{"compound": "ordered In0.25Ga0.5Al0.25As", "space_group": "C2, No. 5", "method": "PET-OMat-S (machine-learned potential)", "energy relative to the composition-weighted average of In3AlAs4 and Ga3AlAs4 in their I-42m forms [meV per atom]": 7.579}